Q: What does GGA-PBEsol give for Ta4O in C2/m, No. 12?
A: The compression modulus is 244 GPa.

Q: What does r²SCAN+U give for YCu2O4 in I41/a, No. 88?
A: The compression modulus is 174 GPa.